First-principles data

With TASK on r²SCAN+rVV10 geometries, we obtain for V-substituted 2H-MoSe2 (P63/mmc, 4.17% of Mo replaced, N_V = 6.7×10²⁰ cm⁻³) (periodically doped bulk layered solid, neutral dopants, cell held at the pristine r2SCAN+rVV10 size and shape, no spin-orbit interaction) (remark: the same calculation in HSE06 missed its lab check) a calculated E_g(doped) − E_g(undoped), taken between host-like band edges of -0.052 eV.
Calculations on Si3Ge (P-4m2) with C on 0.521% of the Si sites (1.9×10²⁰ cm⁻³) (ordered alloy, periodic array of neutral dopants, site beside 4 Si, at the undoped r2SCAN lattice, site symmetry -42m, no spin-orbit coupling) with TASK on r²SCAN geometries (remark: the same calculation in HSE06 missed its lab check; another form is close in energy, and other methods may prefer it) yield a calculated E_g(doped) − E_g(undoped), taken between host-like band edges of -0.007 eV.